Computed values

compound	space group	theory	remark	ΔE vs. P-3m1 order [meV per atom]
HfNb3S8	C2/m	PET-MAD-S 1.6 (machine-learned potential)	doubtful: it includes the strain energy of another functional's geometry	-0.184